{"compound": "InAlO3", "space_group": "Cm, no. 8", "method": "HSE06@PBE", "calculated band gap E_g [eV]": 3.38}
{"compound": "Ga2Al2P3As", "space_group": "Cm, no. 8", "method": "r²SCAN", "formation energy [eV per atom]": -0.61}
{"compound": "InS", "system": "free-standing 2D crystal", "method": "WC", "calculated band gap E_g [eV]": 1.64}
{"compound": "WMoSe2Te2", "space_group": "P3m1, no. 156", "system": "neutral selenium vacancy (V_Se) (next to 3 Mo), 24-atom cell, chemical potentials of the pure elements", "method": "rev-vdW-DF2", "E_f [eV]": 3.30}
{"compound": "Na2ReI6", "system": "free-standing 2D crystal", "method": "PBE", "magnetic moment per atom [Bohr magnetons per atom]": 0.33}
{"compound": "half-Heusler YNiSb", "method": "PBE", "longitudinal sound speed in the polycrystalline material [km/s]": 4.875, "polycrystalline transverse sound velocity [km/s]": 2.834, "θ_D^el [K]": 336.8}
{"compound": "BaPbLaPO6", "space_group": "F-43m, no. 216", "method": "PBEsol", "remark": "doubtful", "hole conductivity effective mass (directional harmonic mean) [m₀]": 1.880}
{"compound": "AgBiPCl", "space_group": "R3m, no. 160", "system": "free-standing 2D crystal, 1L nanosheet", "method": "rev-vdW-DF2", "remark": "doubtful: the gap is so narrow that the bands may be inverted", "average electron effective mass [m₀]": 0.19}
{"compound": "ZrGeO4", "space_group": "I4_1/a, no. 88", "system": "neutral zirconium vacancy (V_Zr), 24-atom cell, chemical potentials of the pure elements", "method": "PBEsol", "remark": "doubtful", "E_f [eV]": 17.10}
{"compound": "InAl2N2As", "space_group": "I-4m2, no. 119", "system": "iron atom occupying an indium lattice site (Fe_In), on 1 of 5 sublattice sites", "method": "LDA", "energy of substitution [eV]": 0.85}
{"compound": "GaAlPSb", "space_group": "P3m1, no. 156", "system": "(11-20) surface plane, 4.1 Å thick", "method": "PBEsol", "average nearest-neighbour interatomic distance [angstrom]": 2.376, "extent of the slab's atomic coordinates along the surface normal [angstrom]": 3.006, "shortest nearest-neighbor distance [angstrom]": 2.287}
{"compound": "SnSi9", "space_group": "R3m, no. 160", "system": "antimony atom occupying a tin lattice site (Sb_Sn), on 1 of 4 sublattice sites", "method": "PBEsol", "energy of substitution [eV]": 0.30}
{"compound": "HfNi2Si2", "space_group": "I4/mmm, no. 139", "method": "PBE", "density of states N(E) averaged over approximately E_F ± 0.2 eV [states/eV per atom]": 0.517}
{"compound": "GaAlSb2", "space_group": "Cm, no. 8", "system": "(0 1 0) surface plane, 4.4 Å thick", "method": "PBE", "VBM depth below vacuum [eV]": 4.98}
{"compound": "InAlPAs", "space_group": "R3m, no. 160", "method": "PBEsol", "V/N [Å3/atom]": 24.1}
{"compound": "zinc-blende SiGe", "method": "SCAN", "calculated band gap E_g [eV]": 0.78, "observed": "Si0.5Ge0.5 (alloy, amorphous): optical gap 1.43 eV (film, hydrogenated a-Si,Ge:H, about 50 at.% Ge, magnetron sputtered, Tauc plot)"}